DFT results

the Fe-Pb compound Fe5Pb in P4/mmm, No. 123 (NSP calculation) was studied in WC, where its calculated band gap equals 0.0 eV.
Within r2SCAN, the W-Pd compound WPd8 in I4/mmm, No. 139 is found to have a calculated band gap of 0.0 eV.
Within LDA, C16H11ClO in P1, No. 1 (+0.75% [010] uniaxial strain) is found to have a calculated band gap of 2.1 eV.
C4H10N2S4 in P21/c was studied in PBE0, where its calculated band gap equals 2.1 eV.